First-principles data

PBE0-D3(BJ)/SMD//B3LYP-D4 predicts that the aqueous reaction H2O2 + Hf(OH)3(NHHf(OH)3) → Hf(OH)3(OOH) + Hf(OH)3(NH2) (undissociated molecules at 1 mol/L in pure water, no explicit solvent) (remark: checked against only a few measurements) has a Gibbs energy of reaction at 25 °C of -58.6 kJ/mol. PBE0-D3(BJ)/SMD//B3LYP-D4 predicts that the aqueous reaction SiF3(Si(GeH3)(SiH3)2) + H2O2 → SiF3(OSi(GeH3)(SiH3)2) + H2O (undissociated molecules at 1 mol/L in pure water, no explicit solvent) (remark: checked against only a few measurements) has a Gibbs energy of reaction at 25 °C of -475.1 kJ/mol. LC-ωPBE-D3(BJ)/SMD//B3LYP-D4 gives the transformation of Cl2 plus SiH2(GeH3)2 into SiH2Cl(GeH3) plus GeH3Cl under aqueous conditions (undissociated solutes at 1 mol L⁻¹ in pure water, no explicit solvent molecules) (remark: checked against only a few measurements) a Gibbs energy of reaction at 25 °C of -327.3 kJ/mol. DLPNO-CCSD(T)/CBS//B3LYP-D4 plus ωB97M-V/SMD solvation predicts that the aqueous process that converts HF + Al(OH)2(NHAlF(OH)(H2O))(H2O) to Al(OH)2(NH2)(H2O) + AlF2(OH)(H2O) (undissociated solutes at 1 mol L⁻¹ in pure water, no explicit solvent molecules) (remark: checked against only a few measurements; the continuum hydrates HF too weakly) has a Gibbs energy of reaction at 25 °C of -93.5 kJ/mol.